First-principles data

Crystal & Theory & Remark & Effective work function [eV] \\
\hline
Ti₃In electrode on a-HfO₂ & r2SCAN & a learned potential made the glass; this method failed a lab check: effective work function on HfO₂ & 3.659 \\
Au3Ga on amorphous ZrO2 & r2SCAN & a learned potential made the glass; this method failed a lab check: effective work function on HfO₂ & 4.364 \\
Rh electrode on a-HfO₂ & r2SCAN & a learned potential made the glass; this method failed a lab check: effective work function on HfO₂ & 4.675 \\
largely disordered Tl₃Ir electrode on a-HfO₂, with 4.5 interfacial O atoms per nm² & r2SCAN & a learned potential made the glass; this method failed its lab check & 4.979 \\
crystalline RuW electrode on a-Al₂O₃ & r2SCAN & a learned potential made the glass; this method failed its lab check & 4.623 \\
Pb electrode on a-Al₂O₃ & r2SCAN & a learned potential made the glass; this method failed a lab check: effective work function on HfO₂ & 4.157 \\
LuTa on amorphous HfO2 & r2SCAN & a learned potential made the glass; this method failed a lab check: effective work function on HfO₂ & 3.354 \\
crystalline HfAlC₂ electrode on a-ZrO₂ & r2SCAN & a learned potential made the glass; this method failed its lab check & 3.588 \\
crystalline Ni₃W electrode on a-ZrO₂, with 7 interfacial O atoms per nm² & r2SCAN & a learned potential made the glass; this method failed its lab check & 4.736 \\
largely disordered Zr₃Cr electrode on a-HfO₂, with 4.5 interfacial O atoms per nm² & r2SCAN & a learned potential made the glass; this method failed its lab check & 3.572 \\
crystalline Mo₃Tc electrode on a-ZrO₂, with 7 interfacial O atoms per nm² & r2SCAN & a learned potential made the glass; this method failed its lab check & 4.377 \\
crystalline Cu3Ru on amorphous Al2O3 with 4.5 O/nm² between them & r2SCAN & a learned potential made the glass; this method failed its lab check & 5.693 \\
largely disordered Mg electrode on a-HfSiO₄, with 4.5 interfacial O atoms per nm² & r2SCAN & a learned potential made the glass; this method failed its lab check & 3.664 \\
Al₃Re electrode on a-Al₂O₃ & r2SCAN & a learned potential made the glass; this method failed a lab check: effective work function on HfO₂ & 3.576 \\
crystalline Hf3Ti on amorphous HfO2 with 4.5 O/nm² between them & r2SCAN & a learned potential made the glass; this method failed its lab check & 3.496 \\
largely disordered LuV electrode on a-ZrO₂, with 4.5 interfacial O atoms per nm² & r2SCAN & a learned potential made the glass; this method failed its lab check & 3.392 \\
largely disordered AuBa electrode on a-HfO₂ & r2SCAN & a learned potential made the glass; this method failed its lab check & 3.245 \\
MgRu electrode on a-Al₂O₃ & r2SCAN & a learned potential made the glass; this method failed a lab check: effective work function on HfO₂ & 3.404 \\
Mo electrode on a-ZrO₂ & r2SCAN & a learned potential made the glass; this method failed a lab check: effective work function on HfO₂ & 4.065 \\
crystalline NbTaC₂ electrode on a-Al₂O₃ & r2SCAN & a learned potential made the glass; this method failed its lab check & 3.921 \\
HfRu electrode on a-HfO₂ & r2SCAN & a learned potential made the glass; this method failed a lab check: effective work function on HfO₂ & 3.732 \\
Hf₃Zr electrode on a-ZrO₂ & r2SCAN & a learned potential made the glass; this method failed a lab check: effective work function on HfO₂ & 3.704 \\
Zr electrode on a-HfO₂ & r2SCAN & a learned potential made the glass; this method failed a lab check: effective work function on HfO₂ & 3.498 \\
crystalline MoAlN₂ electrode on a-Al₂O₃, with 4.5 interfacial O atoms per nm² & r2SCAN & a learned potential made the glass; this method failed its lab check & 4.919 \\